crystal & space group & method & isotropic shear modulus μ (Hill approximation) [GPa] & aggregate Young's modulus Y (VRH) [GPa] & C11 [GPa] & C12 [GPa] & C13 [GPa] & C33 [GPa] \\
\hline
LiBaBiCl₆ & No. 149 & r2SCAN & 8.73 & 23.45 & 38.76 & 21.31 & 19.44 & 29.07 \\